First-principles data

r2SCAN with HSE06 band edges gives interstitial H in Ag2AlBS4 (I-4) (in the growth that favours it most) a formation energy (E$_F$ = E$_g$/2) of 1.68 eV. r2SCAN with HSE06 band edges gives a Mg interstitial defect in diamond-cubic Ge (#227) (at the allowed chemical potentials that minimize its formation energy) (remark: further charges may be stable) a formation energy (E$_F$ = E$_g$/2) of 2.51 eV. r²SCAN gives the (001) surface of Cu2SiSe3 (Cc) (ending in half a plane of Se over 2 Se, from the bulk band edges) a valence band maximum below the vacuum level of 5.6 eV. r2SCAN with HSE06 band edges predicts that F on O's site in AlWO4 (C2/m) (site 8j at 0.15 0.25 0.3, in the growth that favours it most) (remark: further charges may be stable) has a formation energy (E$_F$ = E$_g$/2) of -0.05 eV. r2SCAN+rVV10 predicts that a randomly substituted solid solution of GeS$_{0.896}$Se$_{0.104}$ (#62) has an average volume per atom of 21 Å^3/atom. r2SCAN with HSE06 band edges predicts that a B dopant on an O site in alpha-Al$_2$O$_3$ (#167) (at the allowed chemical potentials that minimize its formation energy) (remark: further charges may be stable) has a defect formation energy ΔH$_D$,q (q = +3, E$_F$ = E$_V$) of -6.28 eV, a defect formation energy ΔH$_D$,q (q = +2, E$_F$ = E$_V$) of -2.79 eV, a defect formation energy ΔH$_D$,q (q = +1, E$_F$ = E$_V$) of 1.65 eV, a defect formation energy ΔH$_D$,q (q = 0, E$_F$ = E$_V$) of 6.27 eV, a defect formation energy ΔH$_D$,q (q = -1, E$_F$ = E$_V$) of 11.41 eV and a defect formation energy ΔH$_D$,q (q = -2, E$_F$ = E$_V$) of 17.69 eV. r2SCAN with HSE06 band edges gives Si on Ga's site in In7GaO12 (C2/c) a (+/0) defect level above the top of the valence band of 2.63 eV and a (+/0) defect level below the bottom of the conduction band of 0.02 eV. PBE0 predicts that the Ta–Y complex (Ta$_\text{Hf}$–Y$_\text{Zr}$) in HfO$_4$Zr (#7) (modeled as an ordered alloy) (remark: some electrons of Ta_Hf–Y_Zr(-3) may be the host's own) has a (-/3-) defect level above the top of the valence band of 5.64 eV.